Relaxed structures from a DFT study of La on Sn's site in Zn2SnO4 (P4122)

They can include metastable forms and reference structures, such as a clean host or a free molecule. Learned potentials proposed many of the starting structures, and made any amorphous part.

A periodic cell (LaO64Sn15Zn32, charge +1, net moment 2 μB), relaxed in HSE06 with forces of up to 0.18 eV/Å left:
112
Lattice="6.133 6.133 -8.6148 6.133 -6.133 -8.6148 -6.133 6.133 -8.6148" pbc="T T T"
Zn 4.754 6.145 -23.705
O 6.016 4.548 -23.609
O 4.518 3.216 -21.636
O 4.544 6.071 -21.606
Zn 6.104 4.752 -21.523
O 7.698 3.194 -21.449
O 2.928 4.551 -19.484
Sn 7.544 3.063 -19.389
O 6.192 4.559 -19.442
O 6.157 1.566 -19.298
O 9.039 1.601 -19.299
O 2.95 7.714 -19.291
Zn 4.591 4.548 -18.29
O 1.461 2.939 -17.364
O 7.722 0.104 -17.285
O 7.732 2.956 -17.325
O 1.56 6.176 -17.3
O 1.595 8.997 -17.318
O 10.675 0.104 -17.179
La 3.065 1.197 -17.233
Zn 6.213 1.467 -17.154
Sn 9.198 1.471 -17.232
O 4.572 6.175 -17.165
Sn 3.066 7.502 -17.233
O 4.67 2.939 -17.101
Zn 1.54 4.548 -16.175
Zn 1.461 10.508 -16.083
O -0.025 1.566 -15.167
O 9.358 1.601 -15.166
O 3.182 7.714 -15.174
O 6.107 1.623 -15.081
Sn -1.412 3.063 -15.076
Sn 4.71 3.107 -15.059
Zn -1.378 6.125 -15.092
Zn 4.766 6.158 -15.066
O -0.088 7.717 -15.134
Sn -1.481 9.192 -15.071
O 3.141 -1.56 -15.002
O 9.311 -1.576 -14.991
O 3.304 1.574 -14.954
O -0.06 4.559 -15.023
O 3.203 4.551 -14.98
O 6.079 4.597 -15.029
Zn 4.797 0.11 -14.873
Zn 1.566 1.564 -13.951
Zn 7.737 1.585 -13.97
Zn 1.532 7.676 -14.002
O 4.53 -2.897 -13.057
O -1.567 3.194 -13.016
O 4.613 3.266 -12.973
Zn 6.148 4.731 -12.971
O -1.551 6.055 -12.991
O 4.582 6.074 -12.97
O 7.651 -2.868 -12.877
Sn 3.03 -1.439 -12.916
Zn 6.116 -1.403 -12.88
Sn 9.183 -1.422 -12.936
O 1.55 -0.078 -12.859
O 4.563 -0.094 -12.9
O 7.682 -0.059 -12.88
Sn -3.032 4.694 -12.933
Sn 3.081 4.71 -12.913
Zn 0.028 4.751 -12.942
O 1.587 6.071 -12.859
O 1.613 3.216 -12.829
O 7.734 3.237 -12.793
Zn -1.567 7.697 -11.899
Zn 4.527 7.718 -11.88
Zn -1.533 1.543 -11.849
Zn 4.594 1.591 -11.832
O 2.908 -1.593 -10.867
O 0.116 4.548 -10.855
O 2.954 4.557 -10.859
O -3.305 7.707 -10.896
O 6.158 -4.511 -10.769
Sn 7.555 -3.026 -10.791
O 6.186 -1.537 -10.821
Zn 1.377 -0.008 -10.758
Zn 7.498 0.025 -10.785
Sn 1.481 3.06 -10.78
O -3.142 4.573 -10.848
Zn 1.378 6.145 -10.76
O 0.087 1.585 -10.716
O 2.947 1.584 -10.677
O 6.226 1.631 -10.72
Sn 7.635 3.085 -10.742
O 6.264 4.621 -10.723
Zn -1.463 4.375 -9.768
Zn 4.558 -1.534 -9.702
Zn 4.552 4.602 -9.65
O -4.897 5.867 -8.855
Zn 6.05 -4.667 -8.698
O 1.576 0.085 -8.666
O 1.589 2.945 -8.717
O 4.556 0.085 -8.569
Zn 0.004 1.377 -8.613
Zn 6.127 1.377 -8.622
Sn 3.066 1.451 -8.618
O 4.533 -3.177 -8.525
O -1.596 2.864 -8.532
O 4.543 2.944 -8.518
O -1.239 5.868 -8.381
Zn 1.58 4.602 -7.585
Zn 1.574 -1.533 -7.533
O 3.185 1.584 -6.559
O -0.094 1.631 -6.516
Sn -1.503 3.085 -6.493
O -0.131 4.621 -6.51
O 3.223 -1.593 -6.368
Zn 1.537 1.591 -5.404
O 1.569 -0.093 -4.336
Zn 1.336 0.111 -2.363

A periodic cell (LaO64Sn15Zn32, charge +1), relaxed in DD-RSH-CAM with forces of up to 0.12 eV/Å left:
112
Lattice="6.133 6.133 -8.6148 6.133 -6.133 -8.6148 -6.133 6.133 -8.6148" pbc="T T T"
Zn 4.819 6.154 -23.74
O 4.553 3.221 -21.668
Sn 3.098 4.712 -21.574
O 4.598 6.057 -21.637
Zn 6.144 4.721 -21.538
O 7.715 3.177 -21.406
Zn 4.596 7.666 -20.479
O 2.82 1.627 -19.451
O 2.941 4.534 -19.521
Sn 7.558 3.061 -19.374
O 6.221 4.557 -19.436
O 6.154 1.589 -19.261
O 9.024 1.581 -19.26
O 2.952 7.717 -19.297
Zn 4.616 4.606 -18.306
O 1.205 3.184 -17.469
O 1.592 8.982 -17.357
O 7.742 2.968 -17.317
O 1.571 6.225 -17.318
O 7.637 0.133 -17.243
O 10.719 0.152 -17.222
Sn 9.161 1.447 -17.215
Zn 6.223 1.633 -17.151
O 4.56 6.196 -17.162
Sn 3.074 7.538 -17.243
La 2.87 1.713 -17.066
O 4.755 3.033 -17.016
Zn 1.477 4.69 -16.14
Zn 1.614 10.426 -16.01
O 0.021 1.61 -15.252
O 9.385 1.583 -15.187
O 3.185 7.709 -15.183
O 5.977 -1.535 -15.068
O 6.052 1.538 -15.118
Sn -1.416 3.071 -15.095
Zn 4.735 6.131 -15.071
Zn -1.399 6.161 -15.077
O -0.081 7.733 -15.136
Sn -1.448 9.214 -15.099
O -0.062 10.684 -15.056
O 9.358 -1.565 -15.01
O 3.184 4.494 -14.957
O -0.104 4.584 -15.003
O 6.083 4.594 -14.96
O 3.203 -1.657 -14.858
Zn 4.662 0.019 -14.921
Sn 4.766 3.095 -14.949
O 3.338 1.593 -14.833
Zn 7.726 1.544 -14.001
Zn 1.54 7.666 -13.986
Zn 1.566 1.544 -13.876
O -1.572 3.176 -13.065
O 4.55 -2.966 -13.001
Zn 6.151 -1.357 -12.979
O -1.594 6.035 -12.987
O 4.526 6.054 -12.973
O 7.712 -2.874 -12.925
O 4.553 -0.114 -12.888
O 7.745 -0.074 -12.899
O 7.713 3.185 -12.853
O 4.587 3.276 -12.924
Zn -0.019 4.747 -12.91
Sn 3.045 4.697 -12.903
Zn 6.127 4.793 -12.871
Sn 3.082 -1.486 -12.847
O 1.582 -0.122 -12.836
O 1.578 3.221 -12.786
O 1.555 6.049 -12.847
Zn -1.597 7.685 -11.875
Zn 4.537 7.667 -11.855
Zn 4.577 1.56 -11.827
O -3.181 4.476 -10.993
Sn 7.525 -3.013 -10.904
O 6.178 -1.53 -10.929
O 6.231 -4.586 -10.757
O 2.912 -1.611 -10.832
Zn 1.384 0.008 -10.755
Zn 7.527 0.01 -10.799
Sn 7.597 3.062 -10.796
O 0.077 4.551 -10.801
O 2.92 4.568 -10.847
O 6.313 4.628 -10.765
O 0.087 1.597 -10.715
O 2.924 1.607 -10.662
O 6.231 1.597 -10.742
Sn 1.455 3.08 -10.744
Zn 1.345 6.147 -10.743
Zn -1.59 4.331 -9.826
Zn 4.596 -1.484 -9.721
Zn 4.614 4.608 -9.711
Zn 5.9 -4.444 -8.803
O 1.582 0.115 -8.663
O 1.594 2.949 -8.704
O -3.735 5.616 -8.666
O 4.564 0.121 -8.576
Zn -0.002 1.396 -8.603
Zn 6.137 1.417 -8.639
Sn 3.072 1.471 -8.622
O -2.289 5.7 -8.576
O 4.441 -3.135 -8.525
O -1.585 2.852 -8.499
O 4.547 2.955 -8.53
Zn 1.551 -1.501 -7.53
Zn 1.527 4.598 -7.525
O 3.218 1.604 -6.58
O -0.092 1.581 -6.505
O 3.219 -1.605 -6.401
Sn -1.456 3.047 -6.441
Zn 1.562 1.56 -5.421
Sn 3.062 -1.484 -4.388
O 1.595 -0.098 -4.334
Zn 1.536 0.034 -2.306

A periodic cell (LaO64Sn15Zn32, charge -1), relaxed in DD-RSH-CAM with forces of up to 0.10 eV/Å left:
112
Lattice="6.133 6.133 -8.6148 6.133 -6.133 -8.6148 -6.133 6.133 -8.6148" pbc="T T T"
Zn 4.747 6.143 -23.704
O 6.011 4.543 -23.609
O 4.528 3.215 -21.649
O 4.548 6.054 -21.59
Zn 6.118 4.742 -21.532
O 7.712 3.205 -21.443
O 2.93 4.545 -19.488
Sn 7.566 3.072 -19.392
O 6.222 4.567 -19.445
O 6.201 1.588 -19.35
O 9.039 1.603 -19.287
O 2.944 7.73 -19.278
Zn 4.601 4.57 -18.283
O 1.405 3.013 -17.385
O 7.742 0.101 -17.286
O 7.744 2.95 -17.341
O 1.572 6.222 -17.288
O 1.583 9.025 -17.337
O 10.656 0.101 -17.179
La 3.067 1.219 -17.231
Zn 6.167 1.423 -17.199
Sn 9.199 1.47 -17.232
O 4.56 6.222 -17.177
Sn 3.065 7.562 -17.233
O 4.727 3.012 -17.081
Zn 1.531 4.569 -16.182
Zn 1.46 10.639 -16.154
O 9.358 1.602 -15.177
O 3.188 7.73 -15.187
O -0.069 1.588 -15.115
O 6.11 1.605 -15.079
Sn -1.435 3.071 -15.074
Sn 4.712 3.076 -15.06
Zn -1.402 6.131 -15.082
Zn 4.739 6.136 -15.075
O -0.105 7.72 -15.129
Sn -1.479 9.202 -15.075
O 9.322 -1.584 -14.974
Zn 4.852 0.021 -15.009
O 3.202 4.544 -14.975
O -0.09 4.567 -15.02
O 6.064 4.582 -14.996
O 3.308 1.591 -14.937
Zn 1.581 1.563 -13.966
Zn 7.732 1.562 -13.977
Zn 1.538 7.683 -14.004
O 4.496 -2.934 -13.044
O -1.581 3.205 -13.023
O 4.575 3.247 -12.999
O -1.568 6.043 -12.987
O 4.541 6.062 -12.985
O 7.689 -2.887 -12.852
Sn 3.053 -1.441 -12.94
Zn 6.137 -1.409 -12.914
Sn 9.192 -1.441 -12.922
O 1.567 -0.09 -12.862
O 4.566 -0.11 -12.943
O 7.723 -0.071 -12.865
Sn -3.055 4.692 -12.91
Zn 0.013 4.742 -12.933
Sn 3.071 4.691 -12.927
Zn 6.128 4.724 -12.936
O 1.584 6.055 -12.874
O 1.603 3.215 -12.816
O 7.768 3.199 -12.806
Zn 4.601 1.565 -11.868
Zn -1.582 7.697 -11.884
Zn 4.533 7.695 -11.873
Zn -1.539 1.551 -11.847
O 2.922 -1.591 -10.883
O 6.2 -1.55 -10.854
O -3.172 4.543 -10.855
O 0.12 4.543 -10.856
O 2.943 4.55 -10.875
O 6.198 4.517 -10.876
O -3.31 7.725 -10.913
O 6.155 -4.527 -10.771
Sn 7.552 -3.055 -10.792
Zn 1.401 -0.001 -10.768
Zn 7.525 0.003 -10.775
Sn 1.478 3.069 -10.776
Sn 7.598 3.077 -10.764
Zn 1.385 6.143 -10.761
O 0.104 1.588 -10.722
O 2.944 1.596 -10.667
O 6.233 1.586 -10.728
Zn 4.586 -1.544 -9.709
Zn -1.461 4.506 -9.696
Zn 4.606 4.609 -9.694
O -4.866 6.008 -8.757
Zn 6.097 -4.71 -8.651
O 1.582 0.096 -8.665
O 1.595 2.942 -8.724
O 4.549 0.096 -8.57
Zn 0.002 1.396 -8.611
Zn 6.13 1.396 -8.625
Sn 3.066 1.46 -8.618
O 4.521 -3.182 -8.51
O -1.584 2.891 -8.513
O 4.537 2.942 -8.512
O -1.268 6.007 -8.478
Zn 1.546 -1.545 -7.526
Zn 1.526 4.61 -7.541
O 3.188 1.595 -6.568
O -0.102 1.586 -6.508
Sn -1.466 3.077 -6.471
O 3.21 -1.592 -6.352
O -2.962 4.543 -6.38
O -0.066 4.517 -6.359
Zn 1.53 1.565 -5.368
O 1.565 -0.109 -4.292
Zn 1.279 0.021 -2.227

A periodic cell (LaO64Sn15Zn32, net moment 1 μB), relaxed in DD-RSH-CAM with forces of up to 0.14 eV/Å left:
112
Lattice="6.133 6.133 -8.6148 6.133 -6.133 -8.6148 -6.133 6.133 -8.6148" pbc="T T T"
Zn 4.746 6.137 -23.703
O 4.523 3.215 -21.655
O 4.541 6.05 -21.597
Zn 6.111 4.742 -21.535
O 7.712 3.195 -21.439
Zn 4.592 7.67 -20.474
O 2.928 4.538 -19.492
Sn 7.567 3.069 -19.395
O 6.222 4.561 -19.447
O 6.184 1.588 -19.308
O 9.038 1.599 -19.29
O 2.945 7.725 -19.279
Zn 4.604 4.579 -18.293
O 1.476 2.967 -17.376
O 7.713 0.124 -17.275
La 3.087 1.235 -17.262
O 7.774 2.971 -17.339
O 1.566 6.208 -17.287
O 1.586 9.022 -17.34
O 10.662 0.087 -17.184
Sn 9.22 1.464 -17.244
O 4.556 6.216 -17.17
Sn 3.056 7.549 -17.229
Zn 6.26 1.559 -17.148
O 4.739 3.001 -17.078
Zn 1.53 4.562 -16.181
Zn 1.457 10.637 -16.156
O 9.358 1.597 -15.187
O 3.191 7.742 -15.186
O 6.011 -1.532 -15.07
O -0.065 1.581 -15.119
O 6.096 1.615 -15.087
Sn -1.433 3.063 -15.075
Sn 4.705 3.108 -15.051
Zn -1.398 6.128 -15.088
Zn 4.745 6.156 -15.065
O -0.105 7.715 -15.129
Sn -1.476 9.196 -15.079
O 3.17 -1.563 -14.99
O 9.319 -1.59 -14.978
O 3.328 1.573 -14.956
O 3.196 4.541 -14.973
O -0.088 4.556 -15.028
O 6.067 4.592 -14.999
O -0.124 10.674 -15
Zn 4.815 0.093 -14.84
Zn 1.577 1.554 -13.966
Zn 7.74 1.557 -13.976
Zn 1.536 7.679 -14.01
O 4.518 -2.914 -13.051
O -1.585 3.202 -13.026
O 4.568 3.244 -12.997
O -1.567 6.035 -12.99
O 4.544 6.067 -12.986
O 7.673 -2.881 -12.861
Sn 3.043 -1.451 -12.929
Zn 6.127 -1.426 -12.893
Sn 9.186 -1.441 -12.928
O 1.565 -0.092 -12.858
O 4.559 -0.114 -12.873
O 7.704 -0.082 -12.875
Sn -3.061 4.692 -12.925
Zn 0.017 4.737 -12.95
Sn 3.069 4.701 -12.922
Zn 6.127 4.72 -12.935
O 1.577 6.056 -12.87
O 1.611 3.211 -12.821
O 7.763 3.196 -12.809
Zn -1.571 7.696 -11.908
Zn 4.54 7.701 -11.875
Zn 4.596 1.581 -11.826
O 2.918 -1.6 -10.879
O -3.17 4.534 -10.865
O 0.125 4.537 -10.864
O 6.202 4.514 -10.87
O 2.937 4.553 -10.874
O -3.298 7.72 -10.922
O 6.162 -4.525 -10.762
Sn 7.559 -3.06 -10.799
O 6.207 -1.564 -10.83
Zn 1.394 -0.002 -10.764
Zn 7.524 -0.005 -10.775
Sn 1.486 3.062 -10.78
Sn 7.594 3.066 -10.765
Zn 1.375 6.147 -10.758
O 0.096 1.595 -10.722
O 2.939 1.592 -10.661
O 6.236 1.58 -10.719
Zn -1.492 4.315 -9.846
Zn 4.58 -1.544 -9.701
Zn 4.599 4.593 -9.697
O -4.823 6.021 -8.757
O 1.576 0.103 -8.666
O 1.596 2.945 -8.729
Zn 6.106 -4.726 -8.64
O 4.543 0.092 -8.569
Zn -0.001 1.394 -8.611
Zn 6.125 1.391 -8.62
Sn 3.064 1.459 -8.61
O 4.542 -3.194 -8.512
O -1.592 2.88 -8.525
O 4.535 2.936 -8.513
O -1.214 5.882 -8.498
Zn 1.557 -1.522 -7.522
Zn 1.551 4.605 -7.548
O 3.184 1.594 -6.564
O -0.107 1.619 -6.513
Sn -1.478 3.105 -6.485
O 3.215 -1.595 -6.357
Zn 1.527 1.564 -5.375
O 1.563 -0.109 -4.293
Zn 1.263 0.019 -2.235

A periodic cell (LaO64Sn15Zn32, charge +1, net moment 2 μB), relaxed in DD-RSH-CAM with forces of up to 0.21 eV/Å left:
112
Lattice="6.133 6.133 -8.6148 6.133 -6.133 -8.6148 -6.133 6.133 -8.6148" pbc="T T T"
Zn 4.759 6.142 -23.707
O 4.516 3.212 -21.646
O 4.548 6.053 -21.601
Zn 6.109 4.737 -21.519
O 7.713 3.194 -21.434
Zn 4.595 7.668 -20.468
O 2.931 4.535 -19.495
Sn 7.561 3.061 -19.388
O 6.218 4.556 -19.438
O 6.178 1.584 -19.304
O 9.037 1.591 -19.283
O 2.945 7.748 -19.276
Zn 4.602 4.582 -18.299
O 1.454 2.96 -17.379
O 7.71 0.118 -17.271
O 7.747 2.953 -17.332
O 1.567 6.205 -17.294
O 1.601 9.015 -17.326
O 10.688 0.118 -17.194
La 3.067 1.306 -17.231
Zn 6.241 1.53 -17.159
Sn 9.199 1.461 -17.232
O 4.564 6.206 -17.171
Sn 3.066 7.529 -17.233
O 4.677 2.96 -17.087
Zn 1.53 4.582 -16.166
Zn 1.495 10.45 -16
O -0.046 1.584 -15.16
O 9.361 1.591 -15.182
O 3.187 7.748 -15.189
O 6.003 -1.529 -15.063
O 6.089 1.611 -15.092
Sn -1.43 3.061 -15.077
Zn -1.392 6.131 -15.094
Zn 4.748 6.153 -15.07
O -0.097 7.728 -15.13
Sn -1.486 9.198 -15.071
O 3.173 -1.566 -14.972
O 9.32 -1.578 -14.982
O 3.314 1.568 -14.953
Sn 4.703 3.097 -15.041
O 3.201 4.534 -14.969
O -0.086 4.556 -15.027
O 6.059 4.581 -15.015
O -0.122 10.668 -14.987
Zn 4.81 0.092 -14.841
Zn 7.736 1.566 -13.972
Zn 1.537 7.668 -13.997
Zn 1.563 1.555 -13.942
O 4.52 -2.916 -13.049
O -1.582 3.194 -13.031
O 4.588 3.251 -12.986
O -1.566 6.034 -12.996
O 4.557 6.06 -12.981
O 7.676 -2.882 -12.865
Sn 3.048 -1.454 -12.906
Zn 6.133 -1.414 -12.908
Sn 9.19 -1.434 -12.932
O 1.565 -0.099 -12.854
O 4.559 -0.109 -12.874
O 7.708 -0.073 -12.87
Zn 0.022 4.737 -12.946
Sn 3.074 4.699 -12.918
Zn 6.132 4.719 -12.942
O 1.584 6.053 -12.864
O 1.615 3.212 -12.818
O 7.744 3.217 -12.801
Zn -1.564 7.688 -11.909
Zn 4.529 7.699 -11.878
Zn 4.596 1.582 -11.821
O 2.911 -1.603 -10.867
O 0.121 4.535 -10.863
O -3.175 4.568 -10.879
O 2.945 4.555 -10.868
O -3.316 7.702 -10.896
O 6.176 -4.522 -10.758
Sn 7.56 -3.034 -10.81
O 6.204 -1.551 -10.835
Zn 1.39 -0.002 -10.756
Zn 7.516 0.02 -10.78
Sn 1.485 3.064 -10.779
Sn 7.602 3.097 -10.755
O 6.261 4.604 -10.788
Zn 1.373 6.142 -10.758
O 0.096 1.595 -10.72
O 2.941 1.595 -10.664
O 6.237 1.615 -10.715
Zn -1.496 4.317 -9.849
Zn 4.571 -1.525 -9.705
Zn 4.585 4.6 -9.687
Zn 6.024 -4.603 -8.691
O 1.581 0.1 -8.664
O 1.595 2.946 -8.725
O -4.863 5.91 -8.721
O 4.55 0.101 -8.571
Zn 0.005 1.393 -8.614
Zn 6.126 1.393 -8.622
Sn 3.065 1.461 -8.618
O 4.518 -3.18 -8.518
O -1.603 2.882 -8.524
O 4.537 2.945 -8.51
O -1.271 5.909 -8.514
Zn 1.56 -1.525 -7.53
Zn 1.547 4.601 -7.548
O 3.191 1.595 -6.572
O -0.106 1.615 -6.52
Sn -1.471 3.097 -6.48
O 3.22 -1.603 -6.368
Zn 1.536 1.582 -5.415
O 1.573 -0.109 -4.361
Sn 3.083 -1.454 -4.33
Zn 1.321 0.092 -2.395
